compound	symmetry	system	method	result
tetragonal SrCu2Si2	No. 139	Ag substitutional on Cu (Ag_Cu), 1 in every 10 substituted	r2SCAN+D3(BJ)-ATM+SOC	density of states within about 0.4 eV of the Fermi energy 0.313 states/eV per atom
wolframite-type scandium niobate	No. 13	-	HSE06	formation energy from the elements -3.23 eV/atom